First-principles data

Q: What does DFT-r2SCAN give for Sn4SSe2Te (P4mm, #99)?
A: The E_form is -0.3 eV/atom.

Q: What does MACE-MPA-0 (machine-learned potential) give for SnCuPd2 (I4/mmm, #139)?
A: The E_form is -0.4 eV/atom.

Q: What does DFT-PBEsol give for Zn3Cd3S2Te4 (Cm, #8)?
A: The E_form is -0.4 eV/atom.

Task: estimate the MS-B86bl result for GaTi2N (P6_3/mmc, #194).
Answer: E_form -1.2 eV/atom

Q: What does SCAN give for Hf3MoRu2 (P4/mmm)?
A: The E_form is -0.6 eV/atom.

Q: What does AM05 give for Zr3Mo3C4 (C2)?
A: The E_form is -0.4 eV/atom.

Q: What does PET-OMAD-S (machine-learned potential) give for Cu2BeGeTe4 (I-42m, #121)?
A: The E_form is -0.1 eV/atom.

Task: estimate the DFT-r2SCAN result for Cu5In (P-62m).
Answer: E_form 0.0 eV/atom